Calculated properties

## Ta3NbCr8 [P-4m2]
PBEsol results
bulk modulus K: 258 GPa

## Cs2Ga2BiAsO [Cm, #8]
PBEsol results
bulk modulus K: 25 GPa

## ZrPdAl2 [Cmcm, #63]
PET-OMat-S (machine-learned potential) results
bulk modulus K: 124 GPa

## Ti2In [P63/mmc, #194]
PET-OMAD-S (machine-learned potential) results
bulk modulus K: 105 GPa

## Ba2PtH4 [I4/mmm, #139]
PBEsol results
bulk modulus K: 39 GPa

## Ca2CrMoO8 [I-4m2, #119]
PBEsol results
bulk modulus K: 78 GPa

## ScAuAg2 [P4mm, #99]
PBEsol results
bulk modulus K: 115 GPa

## Lu2CN2O2 [P63/mmc, #194]
PBEsol results
bulk modulus K: 139 GPa

## Ba4PBiO [I4mm]
PBEsol results
bulk modulus K: 37 GPa

## ZrAgAl [P-6m2]
PBEsol results
bulk modulus K: 118 GPa

## Sn6SiC [P3m1, #156]
PBEsol results
bulk modulus K: 52 GPa

## ZrRh2Pd [P4/mmm, #123]
PET-OMAD-S (machine-learned potential) results
bulk modulus K: 203 GPa